Crystal, Case, Theory, Remark, Bader net atomic charge of the reacting N at the saddle point [e], Bader net atomic charge of the reacting H at the saddle point [e], Bader net atomic charge of the reacting Ru at the saddle point [e], Bader net atomic charge of the reacting C at the saddle point [e]
"amorphous Si3N4, surface groups: 4.3 NH2/nm² + 4.3 NH/nm²", "reaction N-H* + Ru(tmm)(CO)3 → N-Ru(CO)3(tmm·H)* (Ru(tmm)(CO)3 = tricarbonyl(trimethylenemethane)ruthenium) at a full inhibitor layer of methanesulfonic acid (bound by MeSO3H + NH2* → CH3SO3* + NH3; 3.4 per nm²), less one molecule per cell,, 1.16 nm² surface unit cell", r2SCAN+rVV10, one patch of a glass that a learned potential made; the slab has a lower form, -1.62, 0.36, 1.00, -0.20